r²SCAN predicts that Ca₂IrPdN (P4/mmm, No. 123) has a resistivity–mean free path product along the worst axis of 39.2 ×10⁻¹⁶ Ω m².

r²SCAN predicts that TiFeCo₂ (P4/mmm, No. 123) has a resistivity–mean free path product along the worst axis of 13.0 ×10⁻¹⁶ Ω m² and a spin polarization of the current of 48 %.

r²SCAN gives ScAu (Pnma) a resistivity–mean free path product along the worst axis of 24.7 ×10⁻¹⁶ Ω m².

r²SCAN gives Sc₅Pd₆Ag (Immm, No. 71) a resistivity–mean free path product along the worst axis of 12.3 ×10⁻¹⁶ Ω m².

r²SCAN gives SrMgPdSi₂ (I-4m2, No. 119) a resistivity–mean free path product along the worst axis of 18.4 ×10⁻¹⁶ Ω m².

r²SCAN predicts that Ti12Sn3Sb (Pmmm) has a resistivity–mean free path product along the worst axis of 22.9 ×10⁻¹⁶ Ω m² and a spin polarization of the current of 24 %.

r²SCAN predicts that InCrZrS₃ (Cmcm, No. 63) has a resistivity–mean free path product along the worst axis of 174 ×10⁻¹⁶ Ω m².

r²SCAN predicts that Pt₄Cu₇ (P1, No. 1) has a resistivity–mean free path product along the worst axis of 16.9 ×10⁻¹⁶ Ω m².

r²SCAN gives Sc₂Ag₃Zn₄ (P-3m1, No. 164) a resistivity–mean free path product along the worst axis of 23.0 ×10⁻¹⁶ Ω m².

r²SCAN predicts that Y₅Sc₄In₄ (I4/m, No. 87) has a resistivity–mean free path product along the worst axis of 49.0 ×10⁻¹⁶ Ω m².

r²SCAN predicts that Ca₂Pt₆Ge₃ (P-62m, No. 189) has a resistivity–mean free path product along the worst axis of 26.3 ×10⁻¹⁶ Ω m².

r²SCAN predicts that MnPdAs₆ (C2/m, No. 12) has a resistivity–mean free path product along the worst axis of 27.7 ×10⁻¹⁶ Ω m².

r²SCAN+rVV10 predicts that Th₄GeAsTe₂ (P2/m, No. 10) has a resistivity–mean free path product along the worst axis of 23.5 ×10⁻¹⁶ Ω m².

r²SCAN gives Y₂Al₃Ge (Pmm2, No. 25) a resistivity–mean free path product along the worst axis of 29.7 ×10⁻¹⁶ Ω m².

r²SCAN+rVV10 predicts that Sr₁₂As₅N₂ (C2/m, No. 12) has a resistivity–mean free path product along the worst axis of 154 ×10⁻¹⁶ Ω m² and a spin polarization of the current of -2 %.

r²SCAN gives LaAuGa (C2/m, No. 12) a resistivity–mean free path product along the worst axis of 25.6 ×10⁻¹⁶ Ω m².

r²SCAN predicts that SrRh3Sb2 (C2/m) has a resistivity–mean free path product along the worst axis of 76.3 ×10⁻¹⁶ Ω m².

r²SCAN+rVV10 gives Ba₃Ge₂Bi₂ (Immm, No. 71) a resistivity–mean free path product along the worst axis of 75.9 ×10⁻¹⁶ Ω m².

r²SCAN gives AgRhTeO₆ (P-31c, No. 163) a resistivity–mean free path product along the worst axis of 73.7 ×10⁻¹⁶ Ω m².

r²SCAN+rVV10 gives Ca₂YScTe₄ (P2/m, No. 10) a resistivity–mean free path product along the worst axis of 33.4 ×10⁻¹⁶ Ω m².

r²SCAN gives CaInIrO₆ (P-31c, No. 163) a resistivity–mean free path product along the worst axis of 57.0 ×10⁻¹⁶ Ω m² and a spin polarization of the current of 94 %.

r²SCAN gives BaAg₂Al (P6₃/mmc, No. 194) a resistivity–mean free path product along the worst axis of 62.1 ×10⁻¹⁶ Ω m².

r²SCAN gives MgHf₄Se₈ (C2/m, No. 12) a resistivity–mean free path product along the worst axis of 411 ×10⁻¹⁶ Ω m².

r²SCAN+rVV10 predicts that PdIrBr₆ (C2/m, No. 12) has a resistivity–mean free path product along the worst axis of 509 ×10⁻¹⁶ Ω m².

r²SCAN gives SrCePd₂Sn₄ (Amm2, No. 38) a resistivity–mean free path product along the worst axis of 38.5 ×10⁻¹⁶ Ω m².

r²SCAN predicts that Ba2YCu3O7 (Pmmm) has a resistivity–mean free path product along the worst axis of 652 ×10⁻¹⁶ Ω m².

r²SCAN predicts that Ca₂Pd₂Ge (Fdd2, No. 43) has a resistivity–mean free path product along the worst axis of 137 ×10⁻¹⁶ Ω m².

r²SCAN predicts that BiAm₃Ru₄O₁₄ (R-3m, No. 166) has a resistivity–mean free path product along the worst axis of 68.6 ×10⁻¹⁶ Ω m² and a spin polarization of the current of 96 %.

r²SCAN predicts that La₈RuIrPt₂ (P2/m, No. 10) has a resistivity–mean free path product along the worst axis of 37.3 ×10⁻¹⁶ Ω m².

r²SCAN gives BaRhPd₂Ga₄ (R-3m, No. 166) a resistivity–mean free path product along the worst axis of 40.2 ×10⁻¹⁶ Ω m².

r²SCAN predicts that SrIrZn₂ (Cmcm, No. 63) has a resistivity–mean free path product along the worst axis of 27.4 ×10⁻¹⁶ Ω m².

r²SCAN predicts that LiCe₂O₂S₂ (C2/m, No. 12) has a resistivity–mean free path product along the worst axis of 790 ×10⁻¹⁶ Ω m² and a spin polarization of the current of 100 %.